* Al(CH2CHCH2)(CH3)* fragmentation step giving Al(CH3)* + CH2CHCH2* on a CoAl(110) slab with an Al/Co mixed termination: r2SCAN+rVV10//rev-vdW-DF2 (remark: this method puts whole depositions too far uphill; the slab's lower magnetic state isn't used) ΔE_rxn (species adsorbed separately) -0.21 eV
* cubic BAs [F-43m], Ni_B defect, charge state -1, 2 unpaired electrons: r2SCAN + T-matrix (remark: not checked against measurements; leaves out scattering by the defect's spin or reorientation) resonance frequency for phonon scattering 1.8 THz
* reactant complex of the gas-phase oxygen transfer Rh(acac) + N2O → RhO(acac) + N2, triplet; acac: acetylacetonate: PW6B95-D3(BJ)//ωB97X-D3(BJ) (remark: not checked against measurements; a ground state's spin is unsure) enthalpy relative to the separated reactants at 298 K -71.7 kJ/mol
* La3Ni2B2N3 [I4/mmm], r2SCAN structure: r2SCAN + Boltzmann transport with a constant relaxation time (remark: this method missed its lab check on Hall coefficients for a constant mean free path; so anisotropic that a polycrystal's value can lie far from the mean) initial slope dρ_H/dB of the ordinary Hall resistivity for B ∥ a at 295 K (negative if electron-like) -5.18 ×10⁻¹⁰ m³/C, low-field ordinary R_H (295 K, H ∥ c) -1.64 ×10⁻¹⁰ m³/C, orientationally averaged weak-field ordinary Hall coefficient at 295 K -4.00 ×10⁻¹⁰ m³/C
* acid ionization of [In(NH3)2(H2O)4]³⁺ in water to H⁺ and the conjugate base [In(NH3)2(OH)(H2O)3]²⁺: ωB97M-V/SMD//B3LYP-D4 with no outer waters and a literature proton hydration energy (remark: this method missed its lab check; the method's mean absolute error on like measurements is 4.1 log units) acid dissociation constant (pKa) at 25 °C -0.2, standard reaction Gibbs energy at 25 °C -1.4 kJ/mol
* amorphous SiO2 surface bearing 4.1 OH groups per nm², reaction O-H* + Ru(dmpd)2 → O-Ru(dmpd)* + Hdmpd (Ru(dmpd)2 = bis(2,4-dimethylpentadienyl)ruthenium) at a full inhibitor layer of bis(dimethylamino)dimethylsilane (bound by SiMe2(NMe2)2 + H* → SiC4H12N* + C2H7N; 2.1 per nm²), 10 Pa gas pressure, 1.45 nm² cell: transition-state theory on rev-vdW-DF2//r2SCAN+rVV10 (remark: not checked against measurements; from a constrained structure, not a true saddle; one patch of a glass that a learned potential made; the slab has a lower form; with estimated vibrations) k_B T² d ln k/dT for the reaction from the adsorbed state at 250 °C 1.93 eV, log k (base 10, k in s⁻¹) for the surface reaction from the adsorbed state at 250 °C -5.1, decadic logarithm of the reverse reaction rate constant, k in s⁻¹, at 250 °C 10.2, log10 of the reaction probability at 250 °C -17.2
* wurtzite InN, Al_In defect: r2SCAN closest aluminum–nitrogen distance, charge state 0 1.93 Å, off-center distance of the Al dopant, charge state 0 0.01 Å
* gas-phase reaction RuH2(PF3)4 → Ru(PF3)4 + H2: r2SCAN-D4//PBE0-D3(BJ) (remark: not checked against measurements) enthalpy of reaction at 298 K 151.4 kJ/mol
* gas-phase dissociative ionization e⁻ + Al(NMe3) → Al⁺ + NMe3 + 2 e⁻: PBE0-D3(BJ)//ωB97X-D3(BJ) (remark: not checked against measurements) minimum energy thermochemically required for the reaction at 0 K 6.80 eV
* H interstitial in amorphous In-Ga-Zn-O (In:Ga:Zn = 5:1:3), +1 charge, hydroxyl H on an O linked to Zn at 2.02, 2.03, 2.08 Å, next O at 1.72 Å from H: r2SCAN (remark: a learned potential made the glass; this method's wavenumbers just missed their lab check) harmonic O-H stretching frequency 3110 1/cm, d_O-H 0.997 Å, H Bader charge 0.61 e
* V_O near the SiO2/GaN interface on the polar faces of GaN, GaN(0001)/a-SiO2, Ga face, interface 1, 5.8 Å into a-SiO2, site coordinated by 2 Si: HSE06 (remark: one site in one model) spin-only total magnetic moment of the supercell, charge state +2 0.00 μB, minimum Si–Si distance across the vacancy (q = +2) 5.90 Å
* (2×2)-O/Ru(0001) (0.25 ML, hcp hollow), surface O atom (bonded to 3 Ru, and to Al of the adsorbate; 0.2 Å above the adsorbate-free surface's top heavy atom) beside reacted AlMe3 (split into C2H6Al (on O and Ru) and CH3 (on Ru)), surface concentration Γ = 0.99 nm⁻²: r2SCAN+rVV10 (remark: other products may be lower) shortest O–Ru bond length 2.07 Å, maximum O–Ru bond length 2.14 Å, length of the O-Al bond to the adsorbed species 1.84 Å